When monoclinic Si₂SbTe₂Se in Pm (on the lattice of Ge2SbTe2Se) is calculated with r²SCAN+rVV10, the mean nearest-neighbour distance is 2.624 Å and the mean first-shell distance at the Si site is 2.715 Å.
We ran SCAN on trigonal Cd₃Mg₂Cu₂As₄ in P3̄m1 (remark: doubtful: it includes the strain energy of another functional's geometry) and found that its ΔE_f is -0.2 eV per atom.
We ran rVV10 on TaNbSe in I4mm and found that its V/N is 20 Å³/atom.
When Ta4TiFe in C2/m is calculated with r2SCAN, the average Ti-site bond length (8 nearest neighbors) is 2.801 Å.
When SnAu2Br8 in P-1 is calculated with rev-vdW-DF2, the V/N is 30 Å³/atom.
We ran PET-OMat-S (machine-learned potential) on mu-Nb₇Co₆ (+0.5% uniaxial strain along [11-20]) and found that its strain energy E_s is 0.244 meV/atom and its tension-positive uniaxial stress is 1.104 GPa.
When monoclinic MgZnSn₂P₄O₁₆ in C2/m is calculated with r2SCAN, the average electron effective mass is 0.49 m₀.
We ran r²SCAN+D3(BJ) on monoclinic Si₆H₁₄O₅ in C2 (at 3 GPa) and found that its V/N is 10 Å³/atom.